First-principles data

bare Si(100), with buckled dimers (p(2×2)), surface Si atom (bonded to 3 Si, and to N of the adsorbate; 0.3 Å below the adsorbate-free surface's top heavy atom) beside intact adsorbed trisilylamine, coverage 0.85 per nm² / r²SCAN+rVV10 (remark: at best metastable, as a reacted form is lower) / shortest bond length Si-Si 2.38 Å / longest bond length Si-Si 2.42 Å / bond length Si-N (to the adsorbate) 1.95 Å